compound & symmetry & method & remark & formation energy referenced to the Cm phases of Ba2Zn2PSbO and Ba2Zn2PBiO [meV per atom] \\
\hline
Ba4Zn4P2BiSbO2 & P1 & DFT-LDA & doubtful: it includes the strain energy of another functional's geometry & 0.561 \\